Calculated properties

According to r²SCAN+U, MgNiGeO4 in Imma has a max. phonon frequency of 792 1/cm, a highest LO phonon frequency at Γ of 785 1/cm, a ⟨ω_ph⟩ of 406 1/cm, an equivalent Debye temperature for the first phonon frequency moment of 779 K, a largest gap in the vibrational density of states (VDOS) of 111 1/cm and a vibrational energy at 0 K of 75.5 meV per atom.
According to r²SCAN+rVV10, MgGa2I8 in C2/m (at 300 K) has a third-order anharmonic force in classically sampled thermal configurations as a percent of the harmonic force of 21, a 100 × τ_4ph⁻¹/τ_total⁻¹ for heat-carrying modes of 16 and a tunnelling contribution as a percentage of thermal conductivity of 18.
At the HSE06+SOC level, valence-band holes in Ba2GeP2 in P2_1/c shows a Seebeck coefficient at 300 K and a carrier concentration of 1e+18 cm⁻³ of 539 uV/K, a Seebeck coefficient at 300 K and a carrier concentration of 1e+19 cm⁻³ of 345 uV/K, a Seebeck coefficient at 300 K and a carrier concentration of 1e+20 cm⁻³ of 173 uV/K and a Seebeck coefficient at 300 K and a carrier concentration of 1e+21 cm⁻³ of 65 uV/K.
At the HSE06+SOC level, tantalum tetratelluride in P4/mcc shows an intrinsic a-axis conductivity normalised by the relaxation time τ at 300 K of 81 ×10¹⁸ per Ω m s, an intrinsic a-axis conductivity normalised by the relaxation time τ at 600 K of 81 ×10¹⁸ per Ω m s, an intrinsic a-axis conductivity normalised by the relaxation time τ at 900 K of 82 ×10¹⁸ per Ω m s, an intrinsic electrical conductivity in the c direction divided by the relaxation time at 300 K of 220 ×10¹⁸ per Ω m s, an intrinsic electrical conductivity in the c direction divided by the relaxation time at 600 K of 220 ×10¹⁸ per Ω m s and an intrinsic electrical conductivity in the c direction divided by the relaxation time at 900 K of 210 ×10¹⁸ per Ω m s.